DFT results

According to r2SCAN, Mg15Te4Se11 (P21) has a magnetic moment of 0.0 μB per atom.